[r²SCAN+rVV10 with HSE06 band edges] P-3m1 BaMg2Sb2(0001) on Aea2 Si2CN4(100): valence-band offset (BaMg2Sb2 minus Si2CN4) = 2.27 eV, conduction-band offset (BaMg2Sb2 minus Si2CN4) = -2.33 eV
[r2SCAN] Mn6UGe6 (Immm): minimal coincident interface area (MCIA) with Si(111) at 2% tolerance = 218 Å², misfit strain for the best simple lattice match to Si(111) = 17.9 %
[r²SCAN+rVV10] 2D heterostructure InOCl/BiTeI: areal binding energy = 8.61 meV/Å², interlayer distance = 3.50 angstrom, interfacial dipole shift = -0.00997 eV
[r²SCAN+rVV10 with HSE06 band edges] film of Fm-3m Rh(111) on C2/c Y2SiO5(11-1) (remark: this method failed a lab check: a barrier's change between two metals on one substrate): n-type SBH = 2.91 eV, p-type SBH = 3.65 eV
[r²SCAN+rVV10] SiSe (silicon monoselenide) (Cmc2_1): density ρ = 3.64 g/cc, formation energy with respect to competing phases = 47 meV/atom, cohesive energy of the solid = 4.09 eV per atom
[r²SCAN+rVV10 with HSE06 band edges] Fd-3m Si(111) on top of Pm-3m RbAu(110): valence-band offset (Si minus RbAu) = -0.165 eV, conduction-band offset (Si minus RbAu) = 0.771 eV
[r²SCAN+rVV10] Fm-3m Pt(111)/P6_3/mmc CrSb(0001), fit 2: work of separation = 3.55 J m⁻², shortest distance across the interface = 2.40 angstrom, work function difference (Pt minus CrSb) = 2.40 eV
[r²SCAN+rVV10 with HSE06 band edges] P4_2/mnm MgF2(100) on top of P4mm BaTiO3(100): valence-band offset (MgF2 minus BaTiO3) = -3.53 eV, conduction-band offset (MgF2 minus BaTiO3) = 2.81 eV
[r²SCAN+rVV10] I4/mmm In(110)/Pm-3m TiRe(110), fit 3: work of separation = 2.74 J m⁻², shortest distance across the interface = 2.77 angstrom, work function difference (In minus TiRe) = -0.602 eV
[r2SCAN] Hg3Ca5 (I4/mcm): modulus of rigidity = 9 GPa, Young's modulus of elasticity = 25 GPa
[r²SCAN+rVV10] P42/mnm TaO2(100) on Pnma ScAlO3(100): shortest distance across the interface = 1.90 angstrom, interface dipole (ID) = 0.780 eV
[r²SCAN+rVV10] Im-3m Nb(111)/P-3m1 BaMg2Sb2(0001) (remark: this method failed a lab check: work of separation): work of separation = 2.50 J m⁻²